Computed values

[MACE-MPA-0 (machine-learned potential)] HfTaC₂ (space group R3̄m, #166): volume = 11.8 Å^3/atom
[MACE-MPA-0 (machine-learned potential)] LuVCd (space group Fmm2, #42) (remark: doubtful: it relaxed to a cell whose proportions differ from the given one's by over 8%): volume = 21.2 Å^3/atom
[PET-MAD-S 1.6 (machine-learned potential)] Ga₅P₃As₂ (space group I4̄m2, #119): volume = 21.2 Å^3/atom
[RPBE] Cd₂SeTe (space group R3m, #160): volume = 34.1 Å^3/atom